VGeO4 (I-4) by PBEsol → net magnetization 0.17 μ_B/atom
Ni$_{4}$Ir (Immm) by vdW-DF-C09 → net magnetization 0.43 μ_B/atom